First-principles data

With HSE06-D3(BJ)//r2SCAN+rVV10, we obtain for the reaction Si-N-H* + AlMe3 → Si-N-AlMe2* + CH4 (next cycle's ligand exchange; following N-H* + SiCl4 → N-SiCl3* + HCl and then N-SiCl3* + NH3 → N-SiCl2(NH2)* + HCl and then N-SiCl2(NH2)* + NH3 → N-SiCl(NH2)2* + HCl and then N-SiCl(NH2)2* + NH3 → N-Si(NH2)3* + HCl; the grafted Si is bonded to one NH of the surface) on β-Si3N4(0001) surface with 6.0 NH2/nm² and 6.0 NH/nm² (periodic cell with a 1.50 nm² cross section) (remark: r2SCAN+rVV10 missed its lab check on barriers) an activation barrier (from the adsorbed state) of 1.27 eV, a transition-state energy (relative to the separated reactants) of -0.34 eV and a reverse barrier (from the adsorbed products) of 1.85 eV.

With HSE06-D3(BJ)//r2SCAN+rVV10, we obtain for the reaction CH3* + H* → CH4(g) (recombinative desorption) at two bonded surface atoms (In-CH3 and N-H) on InN (11-20) surface, otherwise clean (1.40 nm² slab cell) (remark: r2SCAN+rVV10 missed its lab check on barriers; a higher saddle may lie on the way; the saddle covers only a later part of the step; the surface rearranged as it relaxed) an activation barrier of 1.77 eV.